Simulation summary

With DFT (LDA), we obtain for 1T-SnSe2 (space group P-3m1) a theoretical minimum direct band gap of 0.689 eV. In experiments on SnSe2 (P-3m1), the smallest direct gap is 1.62 eV (CdI2 type, single crystal, 300 K, forbidden direct transitions, optical absorption edge).